{"formula": "low-density amorphous InGaZnO₄ (5.53 g/cm³)", "case": "O atom (neighbours Ga at 1.83 Å (which has 5 O), In at 2.12 Å (6 O), In at 2.13 Å (5 O)), sample 6, generated by quenching, no defect introduced, smeared by 1 eV, energy axis anchored to the peak position measured for ZnO", "xc": "r²SCAN with a full core hole", "remark": "not checked against measurements; a learned potential made the glass", "O K-edge XAS peak cross-section (1st of 2 peaks) [Mb]": 1.04, "absolute height of the 2nd of 2 peaks in the oxygen K-edge absorption spectrum [Mb]": 0.77}
{"formula": "indium zinc oxide (amorphous, 2 In per 1 Zn)", "case": "O atom (neighbours In at 2.12 Å (which has 5 O), In at 2.13 Å (5 O), In at 2.18 Å (5 O)), sample 5, generated by quenching, no defect introduced, smeared by 1 eV, energy axis anchored to the peak position measured for ZnO", "xc": "LAK with a full core hole on r²SCAN geometries", "remark": "not checked against measurements; a learned potential made the glass", "O K-edge XAS peak cross-section (1st of 2 peaks) [Mb]": 1.05, "absolute height of the 2nd of 2 peaks in the oxygen K-edge absorption spectrum [Mb]": 0.89}